Calculated properties

At the DFT-PBEsol level, Rb2CuAuCl6 [I4/mmm] shows a θ$_{D}$ from the mean sound velocity of 152.7 K. According to DFT (LDA), a tetragonal SrMnSi(100) slab [P4/nmm] (5.9 Å thick layer) (remark: doubtful: it includes the strain energy of another functional's geometry) has an E$_{surf}$ of 1.2 J/m². At the r2SCAN+SOC level, the (11-20) surface of CsAuF6 [R-3] (11.9 Å film) (remark: doubtful: it includes the strain energy of another functional's geometry) shows an E$_{surf}$ of 0.1 J/m². According to DFT (LDA), Sb substituting for Cd (site 2 of 2) in CaCd3O4 [P4/mmm] (16.7% Sb) has a D(E) averaged from about 0.4 eV below to about 0.4 eV above E$_{F}$ of 0.109 states/eV per atom. According to DFT-HSE06, the (110) surface of ScZrRuFe [F-43m] (4.5 Å film) (remark: doubtful: it includes the strain energy of another functional's geometry) has an E$_{surf}$ of 1.6 J/m². At the DFT-r2SCAN level, hexagonal Cs$_{3}$AuO [P6$_{3}$/mmc] shows a bulk modulus of 11 GPa. At the PET-OMat-S (machine-learned potential) level, neutral Cu at an interstitial site in trigonal HfSn$_{2}$Pt$_{2}$S$_{10}$ [P3m1] (45-atom host supercell, chemical potentials taken from the elemental phases) (remark: doubtful: it includes the strain energy of another functional's geometry) shows a ΔE$_{f}$ of 0.3 eV. At the DFT-r2SCAN level, Ag on the Pt site in tetragonal Y$_{4}$PtIn$_{3}$ [P4/mmm] (sublattice concentration 1/4) (remark: doubtful) shows a ΔE$_{sub}$ of 1.7 eV. At the DFT-HSE06 level, P on the Si site (next to 4 Si) in hexagonal GeSi$_{2}$ [P6$_{3}$/mmc] (sublattice concentration 1/24) shows a calculated largest gap near E$_{F}$ of 0.289 eV, a calculated highest occupied to lowest unoccupied eigenvalue gap of 0.000 eV, a M$_{tot}$ per cell of 1 μ_B and a maximum site-projected spin moment of 0.040 μ_B. According to DFT-PBEsol, a neutral Al vacancy in Ta3Ru2Al [P4/mmm] (24-atom cell) has a D(E) averaged from about 0.4 eV below to about 0.4 eV above E$_{F}$ of 0.752 states/eV per atom. At the DFT-HSE06 level, a trigonal YGa$_{3}$Al$_{2}$(11$\bar{2}$0) slab [P$\bar{3}$m1] (4.5 Å thick layer) (remark: doubtful: it includes the strain energy of another functional's geometry) shows an E$_{surf}$ of 0.9 J/m². At the DFT-r2SCAN level, Nb on the Hf site in a sheet of HfZrS$_{2}$Te$_{2}$ (sublattice concentration 1/6) shows a ΔE$_{sub}$ of 1.9 eV.